DFT results

With transition-state theory on ωB97M-V//r2SCAN+rVV10, we obtain for the reaction O-Fe(C5H5)* + H2S → O-Fe(SH)* + CpH (co-reactant's ligand exchange; following O-H* + FeCp2 → O-Fe(C5H5)* + CpH; the grafted Fe is bonded to one O and one OH of the surface) on α-cristobalite SiO2(101) with 4.9 Q3 silanols (single Si-OH) per nm² (1.63 nm² surface cell) (remark: r2SCAN+rVV10 missed its lab check on barriers) a log10 of the rate of crossing the barrier in s⁻¹ (from the gas at 1 Torr, per free site, 100 °C) of -1.8, a log10 of the rate of crossing the barrier in s⁻¹ (from the gas at 1 Torr, per free site, 200 °C) of -1.0, a log10 of the rate of crossing the barrier in s⁻¹ (from the gas at 1 Torr, per free site, 300 °C) of -0.4, a log10 of the rate of crossing the barrier in s⁻¹ (from the gas at 1 Torr, per free site, 400 °C) of 0.0, a log10 of the rate constant of crossing the barrier in s⁻¹ (from the adsorbed state, 100 °C) of 2.7 and a log10 of the rate constant of crossing the barrier in s⁻¹ (from the adsorbed state, 200 °C) of 4.7.
Calculations on the ligand transfer F* + B(CH3)3 → CH3* + BF(CH3)2, which hands CH3 to a top Hf atom (originally bonded to 5 F and 1 O) on am-HfO2 with 6.7 F per nm² of surface (1.19 nm² surface cell) with transition-state theory on HSE06-D3(BJ)//r2SCAN+rVV10 (remark: r2SCAN+rVV10 missed its lab check on barriers; a lower path may exist; one patch of a glass that a learned potential made; the products lie above the transition state; the surface is metastable, as it has a lower form) yield a log10 of the rate of crossing the barrier in s⁻¹ (from the gas at 1 Torr, per free site, 150 °C) of -5.6, a log10 of the rate of crossing the barrier in s⁻¹ (from the gas at 1 Torr, per free site, 250 °C) of -4.6, a log10 of the rate of crossing the barrier in s⁻¹ (from the gas at 1 Torr, per free site, 350 °C) of -3.8, a log10 of the rate constant of crossing the barrier in s⁻¹ (from the adsorbed state, 150 °C) of 0.7, a log10 of the rate constant of crossing the barrier in s⁻¹ (from the adsorbed state, 250 °C) of 3.1 and a log10 of the rate constant of crossing the barrier in s⁻¹ (from the adsorbed state, 350 °C) of 4.8.
With transition-state theory on rev-vdW-DF2//r2SCAN+rVV10, we obtain for the reaction Si3H8(g) → Si2H5* + SiH3* (dissociative adsorption; Si2H5 goes to the Ge rest atom and SiH3 to the Ge adatom) at an adatom and the nearest rest atom (bare Ge and bare Ge) on clean Ge(111)-(2×2) adatom reconstruction (1.66 nm² surface cell) (remark: r2SCAN+rVV10 missed its lab check on barriers) a log10 of the rate of crossing the barrier in s⁻¹ (from the gas at 1 Torr, per free site, 300 °C) of -2.8, a log10 of the rate of crossing the barrier in s⁻¹ (from the gas at 1 Torr, per free site, 400 °C) of -2.2, a log10 of the rate of crossing the barrier in s⁻¹ (from the gas at 1 Torr, per free site, 500 °C) of -1.8, a log10 of the rate constant of crossing the barrier in s⁻¹ (from the adsorbed state, 300 °C) of 4.8, a log10 of the rate constant of crossing the barrier in s⁻¹ (from the adsorbed state, 400 °C) of 5.8 and a log10 of the rate constant of crossing the barrier in s⁻¹ (from the adsorbed state, 500 °C) of 6.5.
Calculations on the etch step (*Si)(*SiF)SiF2 + HCl(g) → (*Si)SiClF2 + *SiHF (HCl breaking the Si-Si chain bond; once the site has reacted with 1 F2) on slab of Si(110) whose top-layer atoms are each capped with one F (1.25 nm² surface cell) with transition-state theory on RPBE//r2SCAN+rVV10 (remark: r2SCAN+rVV10 missed its lab check on barriers) yield a log10 of the rate of crossing the barrier in s⁻¹ (from the gas at 1 Torr, per free site, 25 °C) of -28.5, a log10 of the rate of crossing the barrier in s⁻¹ (from the gas at 1 Torr, per free site, 250 °C) of -15.2 and a log10 of the rate of crossing the barrier in s⁻¹ (from the gas at 1 Torr, per free site, 600 °C) of -8.0.
Calculations on the etch step H(g) → H (on the site's own Si), with the surface's N-Si parted (the first reaction of H• near the Si-N back bond (to *NH) of (*N)2(*NH)SiF) on β-Si3N4(0001) with 6.0 F and 6.0 NH per nm² (1.50 nm² cell) with transition-state theory on HSE06-D3(BJ)//r2SCAN+rVV10 (remark: this method missed its lab check on barriers; a lower path may exist; another bond may react more easily; semilocal DFT tends to lower or remove radicals' barriers; the saddle may be that of another motion) yield a log10 of the rate of crossing the barrier in s⁻¹ (from the gas at 1 Torr, per free site, 25 °C) of -25.7, a log10 of the rate of crossing the barrier in s⁻¹ (from the gas at 1 Torr, per free site, 250 °C) of -12.7 and a log10 of the rate of crossing the barrier in s⁻¹ (from the gas at 1 Torr, per free site, 600 °C) of -5.9.
With transition-state theory on rev-vdW-DF2//r2SCAN+rVV10, we obtain for the reaction O-SnBr3* + H2O → O-SnBr2(OH)* + HBr (co-reactant's ligand exchange; following O-H* + SnBr4 → O-SnBr3* + HBr; the grafted Sn is bonded to three O of the surface) on OH-covered a-InGaZnO4 with 6.9 OH nm⁻² (1.16 nm² surface cell) (remark: r2SCAN+rVV10 missed its lab check on barriers; a lower path may exist; one patch of a glass that a learned potential made; other bonds change too; the barrier may be largely the molecule's release from another site; the products lie above the transition state; the saddle may be that of another motion) a log10 of the rate of crossing the barrier in s⁻¹ (from the gas at 1 Torr, per free site, 200 °C) of -1.8, a log10 of the rate of crossing the barrier in s⁻¹ (from the gas at 1 Torr, per free site, 300 °C) of -1.0, a log10 of the rate of crossing the barrier in s⁻¹ (from the gas at 1 Torr, per free site, 400 °C) of -0.4, a log10 of the rate constant of crossing the barrier in s⁻¹ (from the adsorbed state, 100 °C) of -4.3, a log10 of the rate constant of crossing the barrier in s⁻¹ (from the adsorbed state, 200 °C) of -0.5 and a log10 of the rate constant of crossing the barrier in s⁻¹ (from the adsorbed state, 300 °C) of 1.9.
Calculations on the ligand transfer F* + SiCl4 → Cl* + SiFCl3, which hands Cl to a top Al atom (originally bonded to 2 O and 2 F; already with 1 Cl in place of as many F) on fluorinated α-Al2O3(0001) with 10.2×10¹⁴ F/cm² (1.37 nm² surface cell) with transition-state theory on rev-vdW-DF2//r2SCAN+rVV10 (remark: r2SCAN+rVV10 missed its lab check on barriers; a lower path may exist; the products lie above the transition state; the starting surface has a lower form) yield a log10 of the rate of crossing the barrier in s⁻¹ (from the gas at 1 Torr, per free site, 150 °C) of -17.0, a log10 of the rate of crossing the barrier in s⁻¹ (from the gas at 1 Torr, per free site, 250 °C) of -13.6, a log10 of the rate of crossing the barrier in s⁻¹ (from the gas at 1 Torr, per free site, 350 °C) of -11.2, a log10 of the rate constant of crossing the barrier in s⁻¹ (from the adsorbed state, 150 °C) of -8.2, a log10 of the rate constant of crossing the barrier in s⁻¹ (from the adsorbed state, 250 °C) of -4.5 and a log10 of the rate constant of crossing the barrier in s⁻¹ (from the adsorbed state, 350 °C) of -1.9.